crystal; symmetry; system; functional; remark; result
zirconium zinc nitride Zr3Zn3N; Fd-3m; isolated Ta solute atom; DFT-r2SCAN; "it replaces Zr; with a chemical potential of -0.71 eV for the replaced atom"; solution energy E_sol (elemental solute reference) 0.16 eV
B20 FeSi; -; isolated P solute atom; DFT-r2SCAN; "it replaces Si; with a chemical potential of -0.4 eV for the replaced atom"; solution energy E_sol (elemental solute reference) -0.31 eV
body-centered tetragonal In; -; isolated V solute atom; DFT-r2SCAN; it replaces In; "solution energy E_sol (elemental solute reference) 0.70 eV; heat of solution ΔH_sol at the solubility limit 1.07 eV; volume difference relative to the pure host -18.1 Å³ per solute atom; solute magnetic moment 3.0 μ_B"
SrPtGe; P213; dilute S solute; DFT-r2SCAN; "it replaces Ge; with a chemical potential of -1.19 eV for the replaced atom"; solution energy E_sol (elemental solute reference) -1.59 eV
strontium ruthenium phosphide SrRu2P2; I4/mmm; isolated Al solute atom; DFT-r2SCAN; "it replaces P; with a chemical potential of -2.35 eV for the replaced atom"; solution energy E_sol (elemental solute reference) -0.86 eV
alpha-Bi; -; isolated W solute atom; r2SCAN+rVV10; it replaces Bi; "solution energy E_sol (elemental solute reference) 4.45 eV; heat of solution ΔH_sol at the solubility limit 4.45 eV; volume difference relative to the pure host -25.6 Å³ per solute atom"
AuCu3-type YTl3; -; isolated Au solute atom; DFT-r2SCAN; "it replaces Tl; with a chemical potential of -0.07 eV for the replaced atom"; solution energy E_sol (elemental solute reference) -0.32 eV
Co-Ru compound CoRu3; P-6m2; isolated Pt solute atom; DFT-r2SCAN; "it replaces Co; with a chemical potential of 0.0 eV for the replaced atom"; solution energy E_sol (elemental solute reference) -0.64 eV
Sc-Pd-Ga compound ScPd2Ga; Fm-3m; isolated Si solute atom; DFT-r2SCAN; "it replaces Ga; with a chemical potential of -0.79 eV for the replaced atom"; solution energy E_sol (elemental solute reference) -0.53 eV
hexagonal Ti5Si3; -; isolated Ba solute atom; DFT-r2SCAN; "it replaces Ti; with a chemical potential of -0.71 eV for the replaced atom"; solution energy E_sol (elemental solute reference) 4.19 eV
erbium phosphide ErP; Fm-3m; isolated Al solute atom; DFT-r2SCAN; "it replaces Er; with a chemical potential of -3.72 eV for the replaced atom"; solution energy E_sol (elemental solute reference) 0.36 eV
Mo9Se11; P63/m; dilute Au solute; DFT-r2SCAN; "it replaces Se; with a chemical potential of -1.12 eV for the replaced atom"; solution energy E_sol (elemental solute reference) 0.71 eV
scandium iron silicide Sc3Fe2Si3; Cmcm; isolated Hf solute atom; DFT-r2SCAN; "it replaces Sc; with a chemical potential of -0.8 eV for the replaced atom"; solution energy E_sol (elemental solute reference) -0.80 eV
Ta-W compound TaW7; Im-3m; isolated La solute atom; DFT-r2SCAN; "it replaces Ta; with a chemical potential of -0.45 eV for the replaced atom"; solution energy E_sol (elemental solute reference) 4.54 eV
α-SnO; P4/nmm; dilute substitutional strontium impurity at the tin site; r2SCAN+rVV10; with a chemical potential of 0.0 eV for the replaced atom; solution energy E_sol (elemental solute reference) -3.14 eV
titanium cobalt arsenide TiCoAs; Pnma; isolated Hf solute atom; DFT-r2SCAN; "it replaces Ti; with a chemical potential of -1.88 eV for the replaced atom"; solution energy E_sol (elemental solute reference) -1.79 eV
Rh; Fm-3m; dilute Ga solute; DFT-r2SCAN; it replaces Rh; "solution energy E_sol (elemental solute reference) -1.24 eV; heat of solution ΔH_sol at the solubility limit 0.22 eV; volume difference relative to the pure host 0.2 Å³ per solute atom; binding energy E_b of the most strongly bound adjacent solute–vacancy pair 0.00 eV"
zirconium silicide ZrSi2; Cmcm; isolated Pt solute atom; DFT-r2SCAN; "it replaces Si; with a chemical potential of -0.01 eV for the replaced atom"; solution energy E_sol (elemental solute reference) -0.88 eV
ZrCu2Zn; Fm-3m; dilute Si solute; DFT-r2SCAN; "it replaces Zn; with a chemical potential of -0.35 eV for the replaced atom"; solution energy E_sol (elemental solute reference) -0.79 eV
EuZn2Ge2; P4/nmm; dilute B solute on Ge's site; DFT-r2SCAN; with a chemical potential of -0.06 eV for the replaced atom; solution energy E_sol (elemental solute reference) 1.32 eV
yttrium palladium germanide YPd2Ge2; I4/mmm; isolated Ta solute atom; DFT-r2SCAN; "it replaces Pd; with a chemical potential of -0.97 eV for the replaced atom"; solution energy E_sol (elemental solute reference) 0.32 eV
hexagonal Sb2Te; P-3m1; dilute Ag solute; r2SCAN+rVV10; "it replaces Sb; with a chemical potential of 0.0 eV for the replaced atom"; solution energy E_sol (elemental solute reference) -0.16 eV
Ti2GaC MAX phase; -; isolated Cu solute atom; DFT-r2SCAN; "it replaces Ga; with a chemical potential of -0.89 eV for the replaced atom"; solution energy E_sol (elemental solute reference) 0.86 eV
alpha-MoSi2; I4/mmm; dilute Ta solute; DFT-r2SCAN; "it replaces Mo; with a chemical potential of -1.41 eV for the replaced atom"; solution energy E_sol (elemental solute reference) -0.96 eV
Sc4SeS2; R-3m; isolated In solute atom; DFT-r2SCAN; "it replaces Se; with a chemical potential of -3.82 eV for the replaced atom"; solution energy E_sol (elemental solute reference) -0.09 eV
lead osmium oxide PbOsO3; Fd-3m; isolated Si solute atom; DFT-r2SCAN; "it replaces Os; with a chemical potential of 0.0 eV for the replaced atom"; solution energy E_sol (elemental solute reference) -4.41 eV
B2 NiAl; Pm-3m; isolated Se solute atom; DFT-r2SCAN; "it replaces Al; with a chemical potential of -1.14 eV for the replaced atom"; solution energy E_sol (elemental solute reference) 1.66 eV
hafnium aluminum nitride Hf5Al3N; P6_3/mcm; isolated Y solute atom; DFT-r2SCAN; "it replaces Hf; with a chemical potential of -0.28 eV for the replaced atom"; solution energy E_sol (elemental solute reference) 0.26 eV
CaMg2Au; Cmcm; dilute Cu solute; DFT-r2SCAN; "it replaces Au; with a chemical potential of -1.71 eV for the replaced atom"; solution energy E_sol (elemental solute reference) -0.04 eV
titanium tantalum nitride Ti7TaN8; Fm-3m; isolated Zr solute atom; DFT-r2SCAN; "it replaces Ta; with a chemical potential of -1.56 eV for the replaced atom"; solution energy E_sol (elemental solute reference) -2.70 eV
D023 MnPd3; I4/mmm; dilute Co solute; DFT-r2SCAN; "it replaces Pd; with a chemical potential of -0.09 eV for the replaced atom"; solution energy E_sol (elemental solute reference) 0.17 eV
Mg-Ag-In compound MgAg2In; Fm-3m; isolated Si solute atom; DFT-r2SCAN; "it replaces In; with a chemical potential of -0.15 eV for the replaced atom"; solution energy E_sol (elemental solute reference) 0.86 eV